Simulation summary

According to DFT-r2SCAN, Ge on La's site next to Ge on La's site in hexagonal La2O3 in P-3m1 (in its lowest form at each charge) (remark: the pair may not be bound; not checked against measurements) has a lowest eigenvalue of the elastic dipole tensor in charge state +2, with the Fermi level at the VBM (positive for lattice expansion) of -27.1 eV, an intermediate principal component of the defect elastic dipole in charge state +2, Fermi energy at the valence-band maximum, positive for a defect that expands the host of -5.8 eV and a maximum eigenvalue of the elastic dipole tensor Pij for q = +2 and EF = E_VBM (positive = expansive) of 6.5 eV. According to r2SCAN on HSE06 geometries, a Ca–Be defect pair (Ca_Al–Be_Al) in wurtzite aluminum nitride (charge -1, spin 1/2, about C1 symmetry, nucleus: Al with 4 N at 1.85 to 1.92 Å, 1.92 Å from the atom with the most spin) has an e²qQ/h of ²⁷Al of 5.40 MHz and a Voronoi atomic spin population ρ of 0.000 electrons.